Simulation summary

- 4H-carborundum (space group #186), N_C–C_Si center, polytype 4H, defect charge -1, positions: Si (4-fold C coordination, 1.88-1.89 Å) and C (4-fold Si coordination, 1.88-1.90 Å): r²SCAN (remark: such values missed their lab check) initial-state C 1s core-level shift ΔE_B with respect to the perfect crystal for the atom at 1.5 Å from the defect centre 1.37 eV, ΔE_B(C 1s) relative to the perfect crystal (initial state, mean of 3 atoms 2.1 Å from the defect centre) 0.13 eV, ΔE_B(C 1s) relative to the perfect crystal (initial state, mean of 2 atoms 3.9 Å from the defect centre) -0.31 eV, ΔE_B(C 1s) relative to the perfect crystal (initial state, mean of 2 atoms 4.1 Å from the defect centre) -0.39 eV, ΔE_B(C 1s) relative to the perfect crystal (initial state, mean of 3 atoms 4.3 Å from the defect centre) -0.56 eV, initial-state C 1s core-level shift ΔE_B with respect to the perfect crystal for the atom at 5.2 Å from the defect centre -0.48 eV